According to r2SCAN, an O atom (bonded to 1 Ga and 3 Zn; 3.34 Å from the defect) at interstitial H (charge -1; as a hydroxyl; nearest metals Zn at 2.2 Å, Zn at 2.4 Å, Zn at 2.4 Å, Zn at 2.5 Å and Zn at 2.6 Å) in amorphous Ga-Zn oxide (Ga:Zn = 1:2) (remark: not checked against measurements; a learned potential made the glass; metals trap two of the electrons, and in HSE06 such forms are almost never as stable as charge +1; includes a lasting rearrangement of the glass; without the cell's charged background, about 0.2 eV higher per unit of positive charge; with the core hole its sign may differ) has an O 1s XPS binding energy shift (initial-state approximation) referenced to the mean of all O sites in the defect-free film of 0.23 eV and a change in the atom's initial-state O 1s binding energy on introducing the defect of -0.21 eV.
According to HSE06, the N_C-H_i associate in 4H-SiC (P63mc) (ground-state structure at each charge state q) (remark: the pair may not be bound; not checked against measurements) has a ΔE_form at ε_vol = -1.5% (hydrostatic), q = +2, EF at VBM of -6 meV, a ΔE_form at ε_vol = +1.5% (hydrostatic), q = +2, EF at VBM of 2 meV, a formation enthalpy change of the defect in charge state +2 with -2% equibiaxial strain in the (001) plane, Fermi energy at the valence-band edge of 116 meV, a change in defect formation energy at -1% strain under uniaxial stress along [100] for charge state +2, most favorable orientation, Fermi level at the VBM of 105 meV and a change in defect formation energy at +1% strain under uniaxial stress along [100] for charge state +2, most favorable orientation, Fermi level at the VBM of 34 meV.
According to HSE06+D3(BJ), interstitially incorporated O close to where an amorphous HfO2 film meets a single layer of WSe2 (0.2 Å into the monolayer WSe2 from interface 1, bonded to 1 Hf + 1 Se at charge 0, bonded to 3 Hf at charge -2) (remark: one site in one model; one charge is only metastable; the defect moves or rebonds away from this site; not converged with the cell's size; its depth differs with its charge; this method missed its lab check; includes rebonding) has a total mass-weighted displacement, 0/-2 of 28.7 amu^½ Å.
At the r2SCAN level, an O atom (bonded to 3 In; 3.60 Å from the defect) at an O vacancy (charge +2; the missing O was bonded to 4 In; nearest metals In at 2.3 Å, In at 2.5 Å, In at 2.5 Å, In at 2.7 Å and In at 3.7 Å) in amorphous In2O3 (remark: such values missed their lab check; a learned potential made the glass) shows a ¹⁷O quadrupolar coupling constant C_Q of 4.02 MHz and an EFG tensor asymmetry of 0.62.
At the HSE06 level, the Cd_Ga-Mn_Ga associate in GaN (charge -1, spin 2, about Cs symmetry, nucleus: Ga with 4 N at 1.92 to 1.96 Å, 3.2 Å from the atom with the most spin, mean of 2 alike) (remark: the isotropic part lacks core polarization) shows a Fermi contact term for ⁶⁹Ga of 12.8 MHz and a b(⁶⁹Ga) (axial hf term, A∥ = a + 2b) of 0.90 MHz.
At the HSE06 level, an Al vacancy near the interface of SiO2 on the polar faces of Al0.25Ga0.75N (Al0.25Ga0.75N side of interface 1 (metal face (0001), against SiO2), 3.1 Å deep, coordinated by 4 N) (remark: one site in one model) shows a net spin magnetic moment in charge state -3 of 0.00 μ_B and a shortest distance between N atoms on opposite sides of the vacancy, charge state -3 of 3.10 angstrom.
At the RPBE ΔSCF on r²SCAN+rVV10 geometries level, a Ga atom (in BrGa; bonded to Br, and to 3 Cu of the surface) of reacted GaBr3 (split into BrGa (on Cu) and 2 × Br (on Cu)) on bare Cu(111) (coverage 1.14 per nm²) (remark: its lab check passed, but had no case like this; its calibration, in a metal, may not carry over; other products may be lower) shows a Ga 2p3/2 core-level binding energy relative to EF (calibrated against one experimental peak) of 1116.86 eV.
According to r²SCAN on HSE06 geometries, the Al_Zr-Ti_Hf associate in ordered Hf0.5Zr0.5O2 (Pc) (polar orthorhombic phase, Hf and Zr in alternate (001) planes, charge -2, spin 1/2, about C1 symmetry, nucleus: O with 1 Ti at 2.03 Å, 1 Zr at 2.06 Å and 1 Hf at 2.11 Å, 2.03 Å from the atom with the most spin) has an oxygen-17 quadrupole coupling constant (QCC) of 1.66 MHz and a net unpaired spin inside the atomic Voronoi polyhedron of 0.009 electrons.
According to HSE06-D3(BJ) on r²SCAN+rVV10 geometries, a bilayer of GaSe-type In2SSe (S-In-In-Se from the bottom) on InSe in AbbA AccA stacking (site letters run upward, cations lowercase and anions uppercase, layers constrained to equal in-plane lattice constants) (remark: not checked against measurements) has a Δφ (electrostatic potential in vacuum, above minus below) of 204.3 mV.
According to PBEsol, planar-constrained hexagonal h-GaN with 12.5% of the cations replaced by Li and 25% by Ti (cell and ions relaxed to zero stress, single Ga30Ti12Li6N48 SQS cell) (remark: not checked against measurements) has a relative energy with respect to the wurtzite phase of 154.7 meV per formula unit.
According to r²SCAN on r²SCAN+rVV10 geometries, a surface O atom (bonded to 3 La, and to In of the adsorbate; 0.8 Å below the adsorbate-free surface's top heavy atom) beside the adsorbed product of the step O-H* + InMe3 → O-InMe2* + CH4 on hydroxyl-terminated hexagonal La2O3(0001) with a surface OH density of 10.0 nm⁻² (θ = 0.83 nm⁻²) (remark: one of several forms of this termination; the surface is metastable, as it has a lower form; the product may have lower forms; a little less sure, as it converged slowly) has a QTAIM charge of O in the presence of the core hole, including the hole's charge of -0.83 e.
At the HSE06 on r²SCAN+rVV10 geometries level, zinc blende GaN co-doped with 6.25% Mg and 2.08% W on the cation sites (cell and ions relaxed to zero stress, single Ga44Mg3WN48 SQS cell) (remark: not checked against measurements) shows a relative energy with respect to the wurtzite phase of 13.1 meV per formula unit.